Calculated properties

Crystal  Symmetry  Method  Result
2H-InAgO2  #194  PET-MAD-S 1.6 (machine-learned potential)  C44 6.83 GPa; ν_VRH 0.393
Co5AlSi4  #123  PET-OMat-S (machine-learned potential)  C44 91.51 GPa; ν_VRH 0.380; longitudinal sound speed in the polycrystalline material 6.251 km s⁻¹; transverse elastic wave velocity in the polycrystal 2.748 km s⁻¹; Debye temperature from elastic constants 415.6 K